Simulation summary

With r2SCAN+SOC, we obtain for Ba2Au6Ge3 (P31m) an average DOS within approximately ±0.4 eV of the Fermi level of 0.394 states/eV per atom.